## zinc-blende GaAs, interstitial W (W_i), charge +1, spin 1/2, about C3v symmetry, nucleus: Ga with 4 As at 2.37 to 2.48 Å and 1 W at 2.74 Å, 2.74 Å from the atom with the most spin
PBEsol on HSE06 geometries results
remark: the isotropic part lacks core polarization
⁶⁹Ga isotropic hyperfine coupling: -65.0 MHz
⁶⁹Ga anisotropic hyperfine parameter b (A∥ = a + 2b): 2.62 MHz